First-principles data

ilmenite-type ZnGeO3 (R-3), neutral Ge vacancy, 40-atom cell by DFT-PBEsol -> mean outward shift of the defect site's first shell of neighbours 0.212 Å, largest shift of a host atom 0.408 Å
antifluorite Li2O, neutral vacant O site (Vac_O), 24-atom cell by DFT-PBEsol -> mean outward shift of the defect site's first shell of neighbours 0.067 Å, largest shift of a host atom 0.067 Å
RuW (No. 187), neutral W antisite on the Ru site (W_Ru), 36-atom cell by DFT-PBEsol -> mean outward shift of the defect site's first shell of neighbours 0.025 Å, largest shift of a host atom 0.040 Å
Al2In2As3Sb (No. 160), neutral In antisite on the Sb site (In_Sb), 32-atom cell by DFT-PBEsol -> mean outward shift of the defect site's first shell of neighbours -0.027 Å, largest shift of a host atom 0.161 Å
GaInAs2 (No. 156), neutral vacant As site (Vac_As) (next to 1 Ga and 3 In), 36-atom cell by DFT (r2SCAN) -> mean outward shift of the defect site's first shell of neighbours -0.214 Å, largest shift of a host atom 0.494 Å
β-Ge3N4 (P63/m), neutral N vacancy (site 2 of 2), 28-atom cell by DFT-PBEsol -> mean outward shift of the defect site's first shell of neighbours -0.107 Å, largest shift of a host atom 0.108 Å
GeSi5N8 (No. 82), neutral vacant Si site (Vac_Si) (site 2 of 2), 28-atom cell by DFT-PBE -> mean outward shift of the defect site's first shell of neighbours 0.196 Å, largest shift of a host atom 0.233 Å
NiS (No. 131), neutral vacant S site (Vac_S), 32-atom cell by DFT-PBEsol -> mean outward shift of the defect site's first shell of neighbours -0.046 Å, largest shift of a host atom 0.066 Å
Y2Sc3N5 (No. 139), neutral vacant Sc site (Vac_Sc) (site 2 of 2), 50-atom cell by DFT-PBE -> mean outward shift of the defect site's first shell of neighbours 0.219 Å, largest shift of a host atom 0.289 Å
Al2In3ScN6 (No. 8), neutral Al antisite on the In site (Al_In) (site 3 of 3), 36-atom cell by DFT-PBEsol -> mean outward shift of the defect site's first shell of neighbours -0.208 Å, largest shift of a host atom 0.216 Å
Sn2SiGeO8 (Immm), neutral O vacancy (next to 1 Ge, 1 Si and 1 Sn), 24-atom cell by DFT (r2SCAN) -> mean outward shift of the defect site's first shell of neighbours -0.178 Å, largest shift of a host atom 0.701 Å
Pt2Mo-type Ni2V (No. 71), neutral vacant Ni site (Va_Ni), 27-atom cell by DFT (r2SCAN) -> mean outward shift of the defect site's first shell of neighbours -0.022 Å, largest shift of a host atom 0.059 Å